Computed values

We ran r²SCAN on HgHf3B5 (P-3m1, trigonal) and found that its mean surface energy of the equilibrium shape is 1.79 J/m², its share of the equilibrium shape on its main form of face is 52 %, its flatness of the equilibrium shape is 2.77, its elongation of the equilibrium shape is 1 and its formation energy of a 5 nm particle is -0.700 eV per atom.

We ran r2SCAN+rVV10 on RbScHf2Te6 (P-31m) and found that its mean surface energy of the equilibrium shape is 0.33 J/m², its share of the equilibrium shape on its main form of face is 39 %, its flatness of the equilibrium shape is 2.09, its elongation of the equilibrium shape is 1, its sphericity of the equilibrium shape is 0.86 and its formation energy of a 5 nm particle is -1.057 eV per atom.

We ran r²SCAN on NaTaO2 (P63/mmc) and found that its mean surface energy of the equilibrium shape is 1.47 J/m², its share of the equilibrium shape on its main form of face is 34 %, its flatness of the equilibrium shape is 1.4, its elongation of the equilibrium shape is 1, its sphericity of the equilibrium shape is 0.90 and its formation energy of a 5 nm particle is -2.308 eV per atom.

When InIrTi2 (I4/mmm, tetragonal) is calculated with r²SCAN, the mean surface energy of the equilibrium shape is 1.32 J/m², the share of the equilibrium shape on its main form of face is 42 %, the flatness of the equilibrium shape is 1.8, the elongation of the equilibrium shape is 1, the sphericity of the equilibrium shape is 0.86 and the formation energy of a 5 nm particle is -0.389 eV per atom.